compound	method	remark	common logarithm of the high-pressure limiting rate coefficient in cm³ molecule⁻¹ s⁻¹ at 100 °C	common logarithm of the high-pressure limiting rate coefficient in cm³ molecule⁻¹ s⁻¹ at 200 °C	common logarithm of the high-pressure limiting rate coefficient in cm³ molecule⁻¹ s⁻¹ at 300 °C	common logarithm of the high-pressure limiting rate coefficient in cm³ molecule⁻¹ s⁻¹ at 400 °C
the gas-phase oxidative addition Co(CO)3 + CH4 → CoH(CH3)(CO)3	transition-state theory with Eckart tunneling on r2SCAN-D4//ωB97X-D3(BJ)	the same calculation in ωB97M-V missed its lab check on rates; may be far slower at low pressure	-22.0	-19.9	-18.5	-17.5
gas-phase protolysis SiH(N(CH3)2)3 + HCOOH → Si(N(CH3)2)3(OCHO) + H2	transition-state theory with Eckart tunneling on PW6B95-D3(BJ)//ωB97X-D3(BJ)	the same calculation in ωB97M-V missed its lab check on rates	-30.7	-27.5	-25.4	-23.9